GGA-PBE run on CoEuGe3 [I4mm] finished: total magnetic moment per atom = 0.00 μB/atom
r²SCAN+rVV10 run on nickel diantimonide [Pnnm] finished: total magnetic moment per atom = 0.00 μB/atom
r²SCAN+rVV10 run on NiTeI6 [R3] finished: volume per atom = 36.9 Å³ per atom
r²SCAN run on TiGdTeI5 [P1] finished: total magnetic moment per atom = 0.88 μB/atom
HSE run on Sr4NaN2I3 [R-3m] finished: calculated VBM–CBM gap = 2.70 eV
r²SCAN run on Ga2LiKCs4F12 [R-3m] finished: ΔH_f = -3.09 eV/atom
HSE run on SnCaF6 [Fm-3m] finished: volume per atom = 18.8 Å³ per atom
r²SCAN+rVV10 run on Rb2(OH)2·H2O [P4_2cm] finished: total magnetic moment per atom = 0.00 μB/atom